Computed values

When the S–Sc complex (SO–ScHf) in baddeleyite-type HfO2 (charge 0, spin 1/2, on the O site with 3 Hf at a mean 2.08 Å, about C1 symmetry, nucleus: Sc with 6 O at 2.06 to 2.39 Å and 1 S at 2.41 Å, part of the defect, 2.41 Å from the atom with the most spin) is calculated with r²SCAN on HSE06 geometries (remark: this charge is never the stable one), the net spin on the atom (in its Voronoi cell) is 0.018 electrons.
When an Ir interstitial defect (Ir_i) in 4H-SiC (4H polytype, charge +2, spin 1/2, about Cs symmetry, nucleus: Ir with 6 C at 2.17 to 2.36 Å and 5 Si at 2.18 to 2.63 Å, part of the defect and with the most spin) is calculated with r²SCAN on HSE06 geometries (remark: this charge is never the stable one; sensitive to the k-mesh), the net spin on the atom (in its Voronoi cell) is 0.437 electrons.
When the Bi–Te complex (BiSi–TeSi) in diamond cubic Si (charge 0, spin 1/2, about C3v symmetry, nucleus: Si with 4 Si at 2.36 Å, 4.48 Å from the atom with the most spin, mean of 3 alike, the lower in isotropic coupling's size of 2 such) is calculated with PBEsol on HSE06 geometries (remark: probably depends on the cell's size), the net spin on the atom (in its Voronoi cell) is 0.002 electrons.